Calculated properties

Calculations on a Si vacancy with added 3 H near the interface of SiO2 on the polar faces of 4H-SiC (d = 0.7 Å into 4H-SiC, interface 1: SiO2/Si-face 4H-SiC(0001)) with HSE06 hybrid DFT (remark: one site in one model; the defect moves or rebonds away from this site; includes a wider rearrangement of the stack; not checked against measurements) yield a total binding energy with respect to 3 isolated H atoms (positive = stable), with the charge state held at +1 of 9.15 eV, a total binding energy with respect to 3 isolated H atoms (positive = stable), with the charge state held at 0 of 11.41 eV, a binding energy (positive if bound) relative to 3 free H atoms (Fermi level at the VBM of 4H-SiC) of 8.02 eV and a binding energy (positive if bound) relative to 3 free H atoms (Fermi level at mid-gap of 4H-SiC) of 10.76 eV.

Calculations on a missing gallium atom with 3 added H near the interface of amorphous SiO2 on amorphous InGaZnO4 (a-InGaZnO4 side of interface 1, d = 2.6 Å) with HISS (remark: one site in one model; includes a wider rearrangement of the stack; not checked against measurements) yield a total binding energy with respect to 3 isolated H atoms (positive = stable), with the charge state held at +1 of 13.04 eV, a total binding energy with respect to 3 isolated H atoms (positive = stable), with the charge state held at 0 of 14.94 eV, an E_bind(3 H) referenced to free atoms, positive for binding, at E_F = midgap of a-InGaZnO4 of 14.21 eV and a binding energy of 3 H relative to free atoms (positive = bound), with the Fermi level at the conduction band minimum of amorphous InGaZnO4 of 9.65 eV.

Calculations on a Si vacancy with added 3 H near the interface of HfO2/SiO2 on Si0.75Ge0.25(001) strained to Si (3.1 Å into the Si0.75Ge0.25 from interface 1, its upper (001) face against SiO2) with HSE06 hybrid DFT (remark: one site in one model; a nearby site is lower; a lower state of another sort isn't counted; not checked against measurements) yield a total binding energy with respect to 3 isolated H atoms (positive = stable), with the charge state held at -1 of 8.99 eV.